DFT results

cubic RuPtGa2 (Fm-3m); r2SCAN; density: 12.93 g/cm³; cohesive energy: 4.89 eV/atom; states at Fermi level: 0.35 per eV per atom
ScSn2NbO6 (Pc); r2SCAN+rVV10; density: 5.69 g/cm³; energy above competing phases: 114 meV/atom; cohesive energy: 6.02 eV/atom
Na4UO5 (I4/m); r2SCAN+rVV10; density: 5.35 g/cm³; energy above competing phases: -70 meV/atom; cohesive energy: 5.03 eV/atom
BaZn3SnN4 (Cm); r2SCAN; density: 6.65 g/cm³; cohesive energy: 3.46 eV/atom